amorphous SiO2 surface carrying 2.1 × 10¹⁴ OSi(CH3)3/cm² and 2.1 × 10¹⁴ OH/cm², band of the umbrella of CH3 bonded to Si (9 modes per cell), A_cell = 1.5 nm² / rev-vdW-DF2 (remark: not checked against measurements; one small patch, and a learned potential made the glass) / infrared intensity (per cell, field normal to the surface) 49 km/mol
H-terminated Si(100)-(2×1) (one H per dimer atom), band of the Si-B stretch of B bonded to two Cl and Si (mixed with the symmetric B-Cl stretch of Cl bonded to B; one mode per cell) at the reacting site after the step Si-H* + BCl3 → Si-BCl2* + HCl, A_cell = 1.2 nm² / r²SCAN+rVV10 (remark: not checked against measurements; this method's intensities are noisy on Si and Ge, and weak ones by twofold or more; the product may have lower forms) / infrared intensity (per cell, field normal to the surface) 48 km/mol